Simulation summary

Task: estimate the DFT (r2SCAN) result for orthorhombic CrMgS₄Sc (No. 74).
Answer: net magnetization 0.00 μB/atom

Q: What does r2SCAN+rVV10 give for tetragonal NbO₂ (No. 139)?
A: The net magnetization is 0.00 μB/atom.

Q: What does DFT (r2SCAN) give for monoclinic ordered SnTe₀.₂S₀.₈ (No. 9)?
A: The net magnetization is 0.00 μB/atom.

Task: estimate the r2SCAN+rVV10 result for trigonal CdLi₂Te₂ (No. 156).
Answer: net magnetization 0.00 μB/atom

Q: What does DFT (r2SCAN) give for monoclinic O₈Sn₃Ti (No. 7)?
A: The net magnetization is 0.00 μB/atom.

Task: estimate the DFT (r2SCAN) result for tetragonal ErNb₂Ru₄Sc (No. 123) (remark: 4f moments left out).
Answer: net magnetization 0.00 μB/atom

Task: estimate the DFT (r2SCAN) result for ThCuSi (P63/mmc).
Answer: net magnetization 0.16 μB/atom

Q: What does r2SCAN+U give for orthorhombic BaCr₂O₇Si₂ (No. 62)?
A: The net magnetization is 0.00 μB/atom.

Q: What does r2SCANh give for hexagonal BeMo₃O₇ (No. 173)?
A: The net magnetization is 0.00 μB/atom.

Task: estimate the DFT (r2SCAN) result for NaCd9In4 (I4/mcm).
Answer: net magnetization 0.00 μB/atom

Q: What does DFT (r2SCAN) give for monoclinic Cd₃Cl₈Li₂ (No. 12)?
A: The net magnetization is 0.00 μB/atom.

Q: What does r2SCAN+U give for MnTi2O5 (Cmcm)?
A: The net magnetization is 0.00 μB/atom.